{"compound": "CaMgAg2Au3", "space_group": "C2", "method": "HSE12s", "N(E) within ~0.4 eV of EF [states/eV per atom]": 0.292, "alloy formation enthalpy from the I-4m2 parent compounds CaMgAg5 and CaMgAu5 [meV per atom]": -40.23}
{"compound": "TaMo2B2", "space_group": "P4/mbm", "system": "C substituting for B, 1 in 12", "method": "SG4", "N(E) within ~0.4 eV of EF [states/eV per atom]": 0.477}
{"compound": "WAl3", "space_group": "Pmm2", "system": "neutral W-on-Al antisite (site 1 of 3), 32-atom cell", "method": "rev-vdW-DF2", "N(E) within ~0.4 eV of EF [states/eV per atom]": 0.387}
{"compound": "Ru3Pt4NiAl4", "space_group": "Cm", "method": "HSEsol", "N(E) within ~0.4 eV of EF [states/eV per atom]": 0.494}